First-principles data

Fe₄GdB (P6/mmm, #191) by r²SCAN -> average partial charge on gadolinium by Bader partitioning 1.43 e, average partial charge on iron by Bader partitioning -0.14 e, average partial charge on boron by Bader partitioning -0.87 e
pyroxene LiGe₂VO₆ by r2SCAN+U -> ΔE to next VB (same spin) 0.00 eV
Al₄Ni₂ScCa (Amm2, #38) by r²SCAN -> stiffness coefficient c44 54.2 GPa, stiffness coefficient c55 57.8 GPa, stiffness coefficient c66 98.8 GPa
Mg₄YBa (F4̄3m, #216) by r²SCAN -> Ba 5d PDOS at EF (states/eV/Ba atom) 0.84, Y 4d PDOS at EF (states/eV/Y atom) 1.55
LaGaSi (Pmma) by r²SCAN -> nearest-neighbour spacing d(Si–Si) 2.39 Å, minimum gallium–silicon bond distance d_min 2.42 Å, minimum lanthanum–silicon bond distance d_min 3.19 Å
Pd₂Sr₂Sb (C2/c, #15) by r2SCAN+rVV10 -> volume-normalised absorption cross-section of a small spherical particle in water over 400–700 nm 21 μm²/μm³, volume-normalised absorption cross-section of a small spherical particle in water over 700–1350 nm 6.3 μm²/μm³
Co3Ga2Ge (Cmmm) by r²SCAN -> worst-axis ρ0λ 12.0 ×10⁻¹⁶ Ω m², degree of spin polarization of the current 43 %
Ca3ScAg4 (P4/mmm) by r²SCAN -> R(450 nm) 47 %, R(550 nm) 60 %, R(633 nm) 66 %, R(650 nm) 65 %
Ba2HgBi2 (Cmc21) by r2SCAN+rVV10 -> mean atomic volume 39.0 Å3/atom
CClF3 (Cmc21) by r2SCAN+rVV10 -> electron DOS mass mde 2.5 m_0, conduction band effective density of states Nc at room temperature 9.9e+19 per cm³, energy separation to the next conduction band 0.24 eV, hole eff. mass 14 m_0, valence band DOS mass 21 m_0, effective valence band density of states (300 K) 2.4e+21 per cm³
C4H12I5N (C2/c) by HSE06 -> calculated direct band gap 1.94 eV, calculated energy gap including spin-orbit interaction 1.74 eV, calculated lowest direct bandgap including spin-orbit interaction 1.74 eV
LuBaLiO₃ (Cmcm, #63) by r2SCAN shifted to the HSE06 gap -> index of refraction along a at a wavelength of 589 nm 1.96, refractive index along the b axis at 589 nm 1.93, real part of the refractive index for E ∥ c at 589 nm 1.92
La₄SrP₅ (Immm, #71) by r2SCAN+rVV10 -> interband ε2 at 3 eV 5.3, interband ε2 at 5 eV 6.7
BaNi2Ge (Pmmn) by r²SCAN -> unscreened plasma energy of the conduction electrons 3.49 eV, minimum unscreened plasma energy over polarizations 1.37 eV, lowest plasmon energy 11.43 eV, localised surface plasmon Q factor (−ε1/ε2) for 633 nm light 0.11, percentage of solar radiation absorbed by an opaque slab 47 %, daylight transmittance of a 10 nm film 35 %
Rh₂RuScB (P4/mmm, #123) by r²SCAN -> formation enthalpy -0.65 eV atom⁻¹
Y5Mo2O12 (Pmn21) by r2SCAN+U -> stiffness coefficient c44 55.4 GPa, stiffness coefficient c55 67.2 GPa, stiffness coefficient c66 80.9 GPa